Simulation summary

| compound | system | theory | remark | out-of-plane IR intensity per cell [km/mol] |
|---|---|---|---|---|
| otherwise clean Si(001)-2×1 | band of the bend of SiH bonded to three Si (4 modes per cell) at the reacting site before the step H* + H* → H2(g) (at the two atoms of one dimer (Si-H and Si-H)), 2.4 nm² cell | r2SCAN+rVV10 | not checked against measurements; this method's intensities are noisy on Si and Ge, and weak ones by twofold or more | 0.7 |
| trimethylsilylated α-cristobalite SiO2(101) (2.4 OSiMe3/nm², 2.4 OH/nm²) | band of the bend of OH bonded to Si (mixed with the rock of CH3 bonded to Si; Si-O stretch of OH bonded to Si; 2 modes per cell), 1.6 nm² per periodic cell | rev-vdW-DF2 | not checked against measurements; one of several forms of this termination; less sure, as it couples to atoms that were held | 11 |